Calculated properties

1. Pd2PtSn [P4/mmm]: vdW-DF3-opt2 D(E) averaged from about 0.4 eV below to about 0.4 eV above EF 0.348 states/eV per atom, excess enthalpy over a mechanical mixture of Pm-3m Pt3Sn and Pm-3m Pd3Sn -12.25 meV/atom
2. Zn2HfO4 [C2/m]: r2SCAN meta-GGA volume 12.7 Å^3/atom
3. ordered GeS0.5Se1.5 [Cm]: SevenNet-l3i5+D3(BJ) (machine-learned potential) (remark: doubtful: it relaxed to a cell whose proportions differ from the given one's by over 8%; without LO-TO splitting) highest-frequency Γ mode without LO–TO splitting 389 cm⁻¹
4. chalcopyrite AgAlTe2: HSE06 hybrid DFT computed minimum direct band gap 2.087 eV; vs expt.: band gap 2.27 eV (chalcopyrite, direct)
5. Sr2RuGa [R3m], -0.75% biaxial strain in the (0001) plane: PET-MAD-S 1.6 (machine-learned potential) (remark: without LO-TO splitting) highest-frequency Γ mode without LO–TO splitting 244 cm⁻¹
6. Nb3In [Cmmm]: r2SCAN meta-GGA electron-phonon coupling parameter 0.836, electronic mean free path at T = 300 K 3.401 nm
7. Pt2As [I4/mmm]: DFT-LDA volume 16.7 Å^3/atom
8. CaAg2S2 [P-3m1]: DFT (PBEsol) elastic Debye temperature θD 292.9 K
9. La4Mg3Ga [R-3m], at 3 GPa: HISS computed Eg 0.00 eV
10. Zr2Ir3Cd2 [R-3m], -1.2% uniaxial strain along [1-100]: HSEsol D(E) averaged from about 0.2 eV below to about 0.2 eV above EF 0.394 states/eV per atom, energy difference ΔE with respect to the unstrained lattice 1.530 meV/atom, tension-positive uniaxial stress -2.214 GPa
11. ordered ZnS0.6Te0.4 [C2]: SOGGA11 electron effective mass m* 0.14 m_0
12. MoPt2Cu [Pmmm]: r²SCAN+SOC volume 14.3 Å^3/atom